| formula | space group | system | theory | volume [Å³ per atom] |
|---|---|---|---|---|
| Ge6HfNi6 | P6/mmm, hexagonal | - | optB88-vdW | 13.8 |
| HfNi3PdSb4Zr2 | Pm, monoclinic | - | r²SCAN | 19.3 |
| Ca2TaCo4Si3 | P-4m2 | - | MS-B86bl | 15.5 |
| GeMnRhRu | F-43m, cubic | -3% biaxial strain in the (001) plane | r²SCAN | 13.3 |